Pca2_1 HfO2 (011) slab in vacuum (8 cation layers), polar axis: c, adsorbed H2O: 1 per face, cell area: 37 Å²
functional: r2SCAN+rVV10
remark: not checked against measurements
parent bulk phase energy with the monoclinic (P21/c) bulk set to zero: 44.8 meV per cation

Pca2_1 Hf0.5Zr0.5O2 (100) slab in vacuum (4 cation layers), pristine surfaces, after in-plane lattice relaxation, polar axis [001], Hf and Zr occupying alternate planes, areas and face polarity assigned from the unrelaxed cut
functional: PBEsol on r2SCAN+rVV10 geometries
remark: not checked against measurements
parent bulk phase energy with the monoclinic (P21/c) bulk set to zero: 55.2 meV per cation

vacuum-separated ZrO2 (101) slab containing 8 cation planes and constructed from the nonpolar orthorhombic structure (space group Pbcn), orientation given in the axes of a 5.0 × 5.6 × 5.2 Å cell, both faces clean
functional: LDA on r2SCAN+rVV10 geometries
remark: not checked against measurements
parent bulk phase energy with the monoclinic (P21/c) bulk set to zero: 198.1 meV per cation